Q: What does DD-PBE0 on HSE06 geometries give for Cd on Si's site in 4H-SiC (P63mc) (4H polytype, charge -1, spin 1/2, on the hexagonal site of Si, about C1 symmetry, nucleus: Si with 4 C at 1.85 to 1.89 Å, 1.85 Å from the atom with the most spin) (remark: the isotropic part lacks core polarization)?
A: The isotropic ²⁹Si hyperfine coupling a is 24.9 MHz and the axial ²⁹Si hyperfine coupling b (A∥ = a + 2b) is -1.14 MHz.